DFT results

Task: estimate the GGA-PBEsol result for a neutral Al vacancy (next to 1 As and 3 P) in Ga2AlP2As (P3m1) (36-atom cell, from the pure elements) (remark: doubtful).
Answer: formation energy 4.44 eV

Task: estimate the MACE-MPA-0 (machine-learned potential) result for a Sb substitutional on Hg in Cu<sub>2</sub>HgSiSe<sub>2</sub>Te<sub>2</sub> (#42) (1 in every 4 substituted).
Answer: substitution energy 0.80 eV

Q: What does GGA-PBEsol give for an Ag substitutional on Hg (next to 4 S) in ordered Hg<sub>0.25</sub>Zn<sub>0.75</sub>S<sub>0.75</sub>Se<sub>0.25</sub> (#156) (Ag doping level: 12.5%) (remark: doubtful: the moment doesn't fit the electron count, so bands are partly filled on this k-mesh)?
A: The net spin moment of the cell is 0.555 μB and the largest spin moment on one atom is 0.077 μB.

Q: What does MS1 give for Cd substituting for Ga in Fe6IrGa (R-3m) (1 in 4)?
A: The density of states within about 0.4 eV of the Fermi level is 0.633 states/eV per atom, the spin polarisation near the Fermi level is -16.35 %, the net spin moment of the cell is 62.88 μB and the largest spin moment on one atom is 2.627 μB.